Calculated properties

Crystal	Case	Theory	Remark	C-O bond length in the transition state (breaking bond) [angstrom]	Imaginary frequency of the transition state (magnitude, rigid slab) [cm^-1]	net QTAIM charge on the adsorbate in the transition state [e]	ZPE difference between transition state and initial state [eV]
HCHO* → CH2* + O* on Rh(111) precovered with 11.9 F/nm²	1.01 nm² of surface per periodic cell	rev-vdW-DF2	the barrier may be too high, as the path starts above the reactants' lowest state; the layer rearranges into a higher form than its reference, and a lower one may exist	1.93	491	-0.41	-0.07
TiSi2(131) surface step CH3O(ad) → CH3(ad) + O(ad) (Strukturbericht C54, Si/Ti-terminated, cell edges a < b < c)	-	rev-vdW-DF2	-	1.78	655	-1.09	-0.11
the reaction CH3C(C)O* → CH3CC* + O* on Si-terminated MnP-type RhSi(011) (axes b < a < c) precovered with 15.2 Si per nm²	1.58 nm² cell	rev-vdW-DF2	the barrier may be too high, as the path starts above the reactants' lowest state; the surface itself rearranges	1.89	358	-3.56	-0.07
the reaction HCHO* → CH2* + O* on Ru(0001) precovered with 11.8 O per nm²	1.02 nm² cell	rev-vdW-DF2	the barrier may be too high, as the path starts above the reactants' lowest state; the layer rearranges into a higher form than its reference, and a lower one may exist	2.06	381	-0.63	-0.07
the reaction HCOOH* → HCO* + OH* on Mo(110) precovered with 1.8 CH2CHCHCH2 per nm²	1.12 nm² cell	rev-vdW-DF2	the layer has a lower arrangement that the search missed	1.87	388	-1.19	-0.06